Calculated properties

At the DD-r2SCAN level, Ag_i in zinc-blende gallium(III) arsenide (most stable configuration of each charge state) shows a relaxation volume ΔV_rel of the +1 charge state, Fermi energy at the valence band edge of 17.8 Å³, a relaxation volume in charge state +1 with the Fermi level at the conduction band minimum of 36.1 Å³, a change in formation energy per unit tensile biaxial strain in the (001) plane for charge state +1 with the Fermi level at the valence band maximum of -95 meV/% and a strain derivative of the defect formation energy under uniaxial tension along [110], charge state +1, Fermi level at the VBM of -47 meV/%.
According to RPBE on r2SCAN geometries, Nb migration by the vacancy mechanism in ZrSi2 [Cmcm] (on Zr's site, paired with a vacancy of Zr, axes c < a < b, rich limits set by the pure elements or spontaneous vacancies, ignoring other compounds) (remark: the same calculation in r2SCAN missed its lab check; diffusion in real samples may be far faster) has an activation energy of diffusion with equilibrium vacancies, Zr-rich of 7.84 eV and an activation energy of diffusion with equilibrium vacancies, Si-rich of 6.19 eV.